Simulation summary

aqueous cleavage of the Si-C bond of Si(OH)3-C2H5 (a cluster model of a low-k film, as made or after a plasma) by F⁻, 3 additional explicit H₂O, etchant at 1 mol L⁻¹, associative reaction path
functional: ωB97M-V/C-PCM//B3LYP-D4
remark: this method missed its lab check
maximum Gibbs energy rise from the reactants or any minimum to a later transition state at 25 °C: 166.8 kJ/mol
per-bond log10 TST rate (rate in s⁻¹) for 1 M etchant at T = 25 °C: -16.4

alpha-germanium(II) selenide, La incorporated on the Ge sublattice, chemical potentials referenced to the elemental phases
functional: HSE06 hybrid DFT
remark: a hybrid suits this metal reservoir poorly; not checked against measurements
formation energy for EF in the middle of the band gap: -4.20 eV
q minimizing the formation energy E_f(q) at EF = Eg/2 above the VBM: 1 e
formation energy in the +1 charge state with the Fermi level at the valence band maximum: -4.88 eV

gaseous Ti(SH)3⁺, singlet, cation of: tris(sulfanyl)titanium
functional: ωB97X-D3(BJ)
distance from the titanium centre to a ligand sulfur atom: 2.192 Å
minimum bond angle θ(S–Ti–S): 112 deg
maximum S-Ti-S angle: 113 deg

OH-terminated amorphous Al2O3 (7.2 OH nm⁻²), reaction O-H* + HfCl4 → O-HfCl3* + HCl, surface cell area 1.11 nm²
functional: optB88-vdW//r²SCAN+rVV10
remark: not checked against measurements; one patch of a glass that a learned potential made; other bonds change too; the slab has a lower form
final-state energy with products adsorbed, relative to reactants at infinite separation: -1.53 eV
reaction energy between isolated reactants and isolated products: -1.25 eV
gaseous product desorption energy: 0.28 eV